First-principles data

At the transition-state theory on HSE06-D3(BJ)//r2SCAN+rVV10 with a ωB97M-V cluster correction level, the reaction H(g) + F* → HF(g) (abstraction by a radical) at a surface Si atom on F-covered Si(111) (1.15 nm² cell) (remark: r2SCAN+rVV10 missed its lab check on barriers) shows a log10 r (r in s⁻¹ per free site), from the gas phase at 1 Torr and 400 °C of -1.2, a log10 r (r in s⁻¹ per free site), from the gas phase at 1 Torr and 600 °C of 0.7, a log10 r (r in s⁻¹ per free site), from the gas phase at 1 Torr and 800 °C of 2.0 and a log10 r (r in s⁻¹ per free site), from the gas phase at 1 Torr and 1000 °C of 2.8.
According to r2SCAN meta-GGA, a Zn atom occupying a Ga lattice site adjacent to an interstitial H atom (Zn_{Ga}–H_{i}) in CuAu-I ordered In0.5Ga0.5As (In and Ga in alternate (001) planes (the real alloy is mostly random), charge 0) has a Bader charge of one As atom 2.5 Å from the defect center of -0.27 e, an avg. Bader charge (2 As sites, 2.6 Å from defect center) of -0.71 e, a Bader charge of one As atom 2.9 Å from the defect center of -0.71 e, a Bader charge of one Ga atom 3.9 Å from the defect center of 0.68 e, an avg. Bader charge (2 In sites, 4.0 Å from defect center) of 0.70 e and an avg. Bader charge (2 In sites, 4.3 Å from defect center) of 0.71 e.